DFT results

Crystal & Case & Functional & Remark & Result \\
\hline
complex of one oxygen vacancy and 2 fluorine atoms near the a-HfO$_{2}$/a-InGaZnO$_{4}$ interface & in the amorphous HfO$_{2}$, 0.0 Å away from interface 1 & HISS & one site in one model; includes a wider rearrangement of the stack; a lower structure may be missing; not checked against measurements & passivation reaction energy at the midgap Fermi level of amorphous InGaZnO$_{4}$, chemical potential set by F$_{2}$ molecules (negative if exothermic) -4.56 eV; passivation reaction energy ΔE (reactants 2 HF, product H$_{2}$, negative if exothermic), E$_{F}$ at amorphous InGaZnO$_{4}$ midgap 1.52 eV \\
V_O+2F near the interface of a-SiO$_{2}$ on a-InGaZnO$_{4}$ (model 2) & in the amorphous InGaZnO$_{4}$, 2.3 Å away from interface 1 & r²SCAN & one site in one model; the defect moves or rebonds away from this site; an unsure charge correction; a lower structure may be missing; not checked against measurements & passivation reaction energy at the midgap Fermi level of amorphous InGaZnO$_{4}$, chemical potential set by F$_{2}$ molecules (negative if exothermic) -5.56 eV; passivation reaction energy ΔE (reactants 2 HF, product H$_{2}$, negative if exothermic), E$_{F}$ at amorphous InGaZnO$_{4}$ midgap 0.08 eV \\
an O vacancy with added 2 F near the interface of amorphous Al2O3 on amorphous InGaZn4O7 & 1.9 Å into the amorphous Al2O3 from interface 1 & r²SCAN & one site in one model; a lower structure may be missing; not checked against measurements & passivation reaction energy at the midgap Fermi level of amorphous InGaZn$_{4}$O$_{7}$, chemical potential set by F$_{2}$ molecules (negative if exothermic) -6.13 eV; passivation reaction energy ΔE (reactants 2 HF, product H$_{2}$, negative if exothermic), E$_{F}$ at amorphous InGaZn$_{4}$O$_{7}$ midgap -0.50 eV \\
model 3 of the SiO$_{2}$/Si(001) interface & Si dangling bond (backed by three Si, a model of the Pb1 centre) with added F near the interface, z = 1.1 Å into Si, with z = 0 at interface 1 & r²SCAN & one site in one model; the site was built around H, so may be tight; a lower structure may be missing; not checked against measurements & energy change on passivation, with atoms exchanged with F$_{2}$ molecules and the Fermi level at the centre of the silicon band gap (negative if energy is released) -4.65 eV; reaction energy for passivation by HF with release of 1/2 H$_{2}$ (E$_{F}$ at Si mid-gap, negative = exothermic) -1.83 eV \\
near-interfacial Si DB (three back bonds to C) with added F in a stack of SiO$_{2}$ on {0001}-oriented 4H-SiC & depth 0.8 Å in the 4H-SiC, SiO$_{2}$ on Si-face (0001), interface 1 & HISS & one site in one model; the site was built around H, so may be tight; a lower structure may be missing; not checked against measurements & defect passivation energy (products minus reactants) for a molecular F$_{2}$ reservoir, with E$_{F}$ midway between the VBM and CBM of 4H-SiC -5.22 eV; passivation reaction energy (negative if exothermic) from HF, releasing 1/2 H2 (Fermi level at mid-gap of 4H-SiC) -2.18 eV \\
missing O atom with F added, near the boundary of amorphous HfO$_{2}$ on amorphous In$_{2}$O$_{3}$ & in the amorphous In$_{2}$O$_{3}$, 2.4 Å away from interface 1 & HSE06 & one site in one model; a lower structure may be missing; not checked against measurements & passivation reaction energy at the midgap Fermi level of amorphous In$_{2}$O$_{3}$, chemical potential set by F$_{2}$ molecules (negative if exothermic) -2.64 eV; passivation reaction energy with HF as source and 1/2 H$_{2}$ as by-product, E$_{F}$ at mid-gap of amorphous In$_{2}$O$_{3}$ (negative if exothermic) 0.27 eV \\
W on Ga's site with added F near the interface of amorphous Al2O3 on amorphous InGaZnO4 & 0.5 Å into the amorphous InGaZnO4 from interface 1 & r²SCAN & one site in one model; includes a wider rearrangement of the stack; not checked against measurements & passivation reaction energy at the midgap Fermi level of amorphous InGaZnO$_{4}$, chemical potential set by F$_{2}$ molecules (negative if exothermic) -2.56 eV; passivation reaction energy with HF as source and 1/2 H$_{2}$ as by-product, E$_{F}$ at mid-gap of amorphous InGaZnO$_{4}$ (negative if exothermic) 0.26 eV \\
Si$_{0.75}$Ge$_{0.25}$(110)/SiO$_{2}$ interface with Si$_{0.75}$Ge$_{0.25}$ pseudomorphically strained to Si & Si dangling bond (backed by three Si, a centre of the Pb family) with added F near the interface, 0.8 angstroms inside the Si$_{0.75}$Ge$_{0.25}$ from interface 2 & r²SCAN & one site in one model; the site was built around H, so may be tight; a lower structure may be missing; not checked against measurements & reaction energy ΔE of passivation by atom exchange with F$_{2}$ molecules, for a Fermi level in the middle of the Si$_{0.75}$Ge$_{0.25}$ band gap (ΔE < 0 if exothermic) -4.66 eV; passivation reaction energy (negative if exothermic) from HF, releasing 1/2 H2 (Fermi level at mid-gap of Si0.75Ge0.25) -1.84 eV \\
regular As-As bond with added F near the interface of Al2O3 on As-terminated In0.5Ga0.5As(001) & 1.2 Å deep in In$_{0.5}$Ga$_{0.5}$As, interface 1, top As-terminated In$_{0.5}$Ga$_{0.5}$As(001)/Al$_{2}$O$_{3}$ interface & r²SCAN & one site in one model; the passivant doesn't stay bonded at the defect; includes a wider rearrangement of the stack; not checked against measurements & reaction energy ΔE of passivation by atom exchange with F$_{2}$ molecules, for a Fermi level in the middle of the In$_{0.5}$Ga$_{0.5}$As band gap (ΔE < 0 if exothermic) -4.61 eV; passivation reaction energy (negative if exothermic) from HF, releasing 1/2 H2 (Fermi level at mid-gap of In0.5Ga0.5As) -1.79 eV \\
missing O atom with F added, near the boundary of amorphous HfO$_{2}$ on amorphous InGa$_{3}$Zn$_{2}$O$_{8}$ & in the amorphous InGa$_{3}$Zn$_{2}$O$_{8}$, 6.3 Å away from interface 1 & HSE06 & one site in one model; a nearby site is lower; a lower state of another sort isn't counted; a lower structure may be missing; includes a wider rearrangement of the stack; not checked against measurements & passivation reaction energy at the midgap Fermi level of amorphous InGa$_{3}$Zn$_{2}$O$_{8}$, chemical potential set by F$_{2}$ molecules (negative if exothermic) -4.38 eV; passivation reaction energy with HF as source and 1/2 H$_{2}$ as by-product, E$_{F}$ at mid-gap of amorphous InGa$_{3}$Zn$_{2}$O$_{8}$ (negative if exothermic) -1.48 eV \\
an O vacancy with added F near the interface of amorphous Al2O3 on amorphous SiO2 & 0.6 Å into the amorphous Al2O3 from interface 1 & r²SCAN & one site in one model; includes a wider rearrangement of the stack; an unsure charge correction; not checked against measurements & passivation reaction energy at the midgap Fermi level of amorphous Al$_{2}$O$_{3}$, chemical potential set by F$_{2}$ molecules (negative if exothermic) -5.52 eV; passivation reaction energy with HF as source and 1/2 H$_{2}$ as by-product, E$_{F}$ at mid-gap of amorphous Al$_{2}$O$_{3}$ (negative if exothermic) -2.70 eV \\
missing O atom with F added, near the boundary of amorphous HfO$_{2}$ on amorphous In$_{3}$GaZn$_{2}$O$_{8}$ & in the amorphous In$_{3}$GaZn$_{2}$O$_{8}$, 1.2 Å away from interface 1 & HISS & one site in one model; the defect moves or rebonds away from this site; a lower structure may be missing; not checked against measurements & passivation reaction energy at the midgap Fermi level of amorphous In$_{3}$GaZn$_{2}$O$_{8}$, chemical potential set by F$_{2}$ molecules (negative if exothermic) -3.20 eV; passivation reaction energy with HF as source and 1/2 H$_{2}$ as by-product, E$_{F}$ at mid-gap of amorphous In$_{3}$GaZn$_{2}$O$_{8}$ (negative if exothermic) -0.16 eV \\